DFT results

Task: estimate the r2SCAN result for YSc5N6 [C2/m].
Answer: density 4.61 g/cm³, energy above competing phases 39 meV/atom and cohesive energy 6.51 eV/atom

Task: estimate the r2SCAN result for Sc3Hf5N8 [R-3m, rhombohedral].
Answer: volume 11 Å³ per atom

Task: estimate the r2SCAN result for PtSnTe [Pca2_1, orthorhombic].
Answer: density 10.45 g/cm³, energy above competing phases -93 meV/atom and cohesive energy 4.30 eV/atom

Q: What does vdW-DF3-opt2 give for Bi3InTe4 [R-3m]?
A: The density is 7.75 g/cm³, the energy above competing phases is 18 meV/atom and the states at Fermi level is 0.61 per eV per atom.

Task: estimate the r2SCAN result for Bi4Ge5IrO18 [Pm, monoclinic] (remark: the magnetic order is undecided).
Answer: magnetic moment 0.0 μB per atom

Q: What does r2SCAN+rVV10 give for Sc2CBi [P6_3/mmc, hexagonal]?
A: The volume is 19 Å³ per atom.

Task: estimate the r2SCAN result for the (031) surface of Sc7Co2Te2 [Imm2, orthorhombic].
Answer: surface energy 1.0 J/m²

Q: What does r2SCAN give for Al2HfO5 [Cmcm, orthorhombic]?
A: The volume is 11 Å³ per atom.

Task: estimate the G0W0 from r2SCAN, before the exciton result for Hf3SiO8 [I-42m, tetragonal].
Answer: theoretical band gap by G0W0, before the exciton 6.91 eV

In the lab, MgTiO3 (R-3) shows a formation enthalpy of -1571.1 kJ/mol (298 K).
Q: What does r2SCAN+U give for lithium niobate-type MgTiO3?
A: The formation energy is -3.2 eV per atom.

Task: estimate the the study of a defect (r2SCAN+rVV10, against HSE06's band edges) result for In on Si's site in Ge4SiSe6 [Cc].
Answer: defect's formation energy in mid-gap, under the growth that favours it 0.26 eV

Task: estimate the r2SCAN result for KTi4N5 [R-3m, rhombohedral].
Answer: shear modulus 125 GPa and Young's modulus 309 GPa

In the lab, ZrS2 (P-3m1) shows an electronic permittivity of 9.23 (in the basal plane, infrared reflectivity).
Q: What does r2SCAN give for 1T-ZrS2?
A: The electronic permittivity by r2SCAN is 8.09.

Q: What does PBEsol give for Zr3Si [P4_2/n, tetragonal]?
A: The mean energy of a set of vacancies is 2.63 eV.

Task: estimate the r2SCAN+rVV10 result for Y5BiTe5 [Cm, monoclinic].
Answer: shear modulus 33 GPa and Young's modulus 80 GPa

Q: What does vdW-DF3-opt2 give for La2AsI2 [P-3m1, trigonal]?
A: The exfoliation energy is 14.45 meV/Å².